Computed values

Crystal & Space group & Theory & Remark & Energy of mixing from TiNi2 and ZrNi2 in the I4/mmm structure [meV/atom] \\
\hline
Ni$_8$Ti$_3$Zr & Immm, no. 71 & DFT (r2SCAN) & doubtful: the cell and its end members may not have kept one structure & 13.00 \\